DFT results

crystal  space group  theory  highest principal refractive index n_max (1550 nm)
wurtzite-derived zinc silicon nitride  -  r2SCAN with the gap of HSE06, with independent particles  2.12
Cu2GaBS4  I-4, no. 82  r2SCAN+rVV10 with the gap of HSE06, with independent particles  2.65
Cu2In2SeS3  C2  r2SCAN with the gap of HSE06, with independent particles  2.83
AgPt2Se2S2  P2/m, no. 10  r2SCAN+rVV10 with the gap of HSE06, with independent particles  4.55
InGa2N3  Cmc21  r2SCAN with the gap of HSE06, with independent particles  2.37